[PBEsol] Cu2InGaO4 [P-3m1]: shear modulus (Hill average) = 44.08 GPa, Young's modulus (Hill average) = 120.2 GPa, elastic constant C11 = 188.7 GPa, elastic constant C12 = 86.30 GPa, elastic constant C13 = 112.0 GPa
[EAM (force field)] Cu3Au-type PbPt3: shear modulus (Hill average) = 7.08 GPa, Young's modulus (Hill average) = 20.82 GPa, elastic constant C11 = 114.0 GPa, elastic constant C12 = 113.1 GPa, elastic constant C44 = 21.64 GPa, Poisson's ratio (Hill average) = 0.469
[optB88-vdW] Al4N3P [P-43m]: shear modulus (Hill average) = 87.91 GPa, Young's modulus (Hill average) = 221.0 GPa, elastic constant C11 = 225.4 GPa, elastic constant C12 = 114.6 GPa, elastic constant C44 = 119.8 GPa, Poisson's ratio (Hill average) = 0.257
[PBEsol] O3TiZn [C2/m]: shear modulus (Hill average) = 41.60 GPa, Young's modulus (Hill average) = 112.5 GPa, Poisson's ratio (Hill average) = 0.352, longitudinal speed of sound in a polycrystal = 6.261 km/s, transverse speed of sound in a polycrystal = 2.994 km/s
[MACE-MPA-0 (machine-learned potential)] O4SiTi [P-3m1]: shear modulus (Hill average) = 27.17 GPa, Young's modulus (Hill average) = 75.32 GPa, elastic constant C11 = 141.2 GPa, elastic constant C12 = 82.81 GPa, elastic constant C13 = 86.22 GPa, elastic constant C33 = 218.9 GPa
[MACE-MPA-0 (machine-learned potential)] Ca2O6SnTi [P4/mmm]: shear modulus (Hill average) = 92.15 GPa, Young's modulus (Hill average) = 234.0 GPa, elastic constant C11 = 291.1 GPa, elastic constant C12 = 125.6 GPa, elastic constant C13 = 95.55 GPa, elastic constant C33 = 306.7 GPa
[PET-OMat-S (machine-learned potential)] NbCoNiSi2 [I-4m2]: shear modulus (Hill average) = 88.54 GPa, Young's modulus (Hill average) = 230.3 GPa, elastic constant C11 = 280.6 GPa, elastic constant C12 = 147.0 GPa, elastic constant C13 = 143.5 GPa, elastic constant C33 = 306.4 GPa
[PET-OMAD-S (machine-learned potential)] ordered Zn0.875Hg0.125Se0.75Te0.25 [Amm2]: shear modulus (Hill average) = 23.99 GPa, Young's modulus (Hill average) = 63.04 GPa
[SevenNet-l3i5 (machine-learned potential)] CTaZr [P3m1] (remark: doubtful: the cell is unstable against strain in DFT): shear modulus (Hill average) = 73.77 GPa, Young's modulus (Hill average) = 194.6 GPa, elastic constant C11 = 303.2 GPa, elastic constant C12 = 114.9 GPa, elastic constant C13 = 120.2 GPa, elastic constant C33 = 292.2 GPa
[PET-MAD-S 1.6 (machine-learned potential)] ordered Al0.5Ga0.5N [P3m1]: shear modulus (Hill average) = 117.9 GPa, Young's modulus (Hill average) = 294.3 GPa, elastic constant C11 = 368.8 GPa, elastic constant C12 = 125.3 GPa, elastic constant C13 = 96.22 GPa, elastic constant C33 = 381.9 GPa
[MACE-MPA-0 (machine-learned potential)] GeMgN2 [P3m1]: shear modulus (Hill average) = 67.70 GPa, Young's modulus (Hill average) = 172.9 GPa, elastic constant C11 = 227.2 GPa, elastic constant C12 = 83.31 GPa, elastic constant C13 = 68.95 GPa, elastic constant C33 = 266.5 GPa
[MACE-MPA-0 (machine-learned potential)] HfNbSi6Ta [P2]: shear modulus (Hill average) = 122.9 GPa, Young's modulus (Hill average) = 309.0 GPa, Poisson's ratio (Hill average) = 0.257, longitudinal speed of sound in a polycrystal = 7.028 km/s, transverse speed of sound in a polycrystal = 4.020 km/s, elastic Debye temperature = 538.5 K